When TiMnRhGa in I-4m2 is calculated with DFT-r2SCAN, the Mn NQCC (absolute value) is 2.46 MHz, the highest ν_NQR(Mn) is 0.737 MHz, the electric field gradient Vzz at Rh is 0.57 ×10²¹ V/m², the η of the EFG at Rh is 0.00, the electric field gradient Vzz at Ga is -1.51 ×10²¹ V/m² and the η of the EFG at Ga is 0.13.
When the 119Sn Mössbauer effect in CaPt₂Sn in P6₃/mmc, No. 194 is calculated with DFT-r2SCAN, the isomer shift (IS) at the Sn site relative to CaSnO₃ or SnO₂ is 1.60 mm/s, the tin quadrupole splitting Δ is -1.25 mm/s, the electric field gradient Vzz at Sn is 15.1 ×10²¹ V/m² and the η of the EFG at Sn is 0.00.
We ran DFT-r2SCAN on the 119Sn Mössbauer effect in RhPdSn in Pnma, No. 62 and found that its isomer shift (IS) at the Sn site relative to CaSnO₃ or SnO₂ is 1.45 mm/s, its tin quadrupole splitting Δ is -0.90 mm/s, its electric field gradient Vzz at Sn is 10.8 ×10²¹ V/m² and its η of the EFG at Sn is 0.25.
We ran r2SCAN+rVV10 shifted to the HSE06 gap on ordered RbSr₀.₅Ca₀.₅As in P4̄m2, No. 115 and found that its index of refraction at 589 nm for light polarized perpendicular to the c-axis is 2.76 and its RI at 589 nm (along c) is 2.73.